Calculated properties

LuOBr (P4/nmm) by vdW-DF3-opt2 -> theoretical direct band gap 4.02 eV
Li3ScO3 (P-31m) by r2SCAN -> theoretical direct band gap 4.92 eV
Si4H11Cl3 (P1) by r2SCAN+D4 -> theoretical direct band gap 2.49 eV
BaBeSe2 (C2/c) by PBE -> theoretical direct band gap 2.53 eV
BaMnCl6 (R-3) by PBE -> theoretical direct band gap 1.30 eV
SrBi2O6 (P63/mcm) by HSE06 -> theoretical direct band gap 2.88 eV
Ag2CO3 (C2/m) by HSE06 -> theoretical direct band gap 2.63 eV
Li2FeO3 (Cc) by r2SCAN+U -> theoretical direct band gap 0.83 eV